r2SCAN+rVV10 with HSE06 band edges gives Pa-3 PdSb2(100) on Fm-3m LiH(100) (remark: this method failed a lab check: a barrier's change between two metals on one substrate) a Schottky barrier to the conduction band of 3.16 eV and a Schottky barrier to the valence band of 0.804 eV.
r2SCAN+rVV10 with HSE06 band edges predicts that monolayer PtS2 on a Ca2N electrode (remark: the sheet didn't stay whole; this method failed a lab check: a barrier's change between two contacts, against spectra) has a Schottky barrier to the conduction band of 0.936 eV and a Schottky barrier to the valence band of 1.71 eV.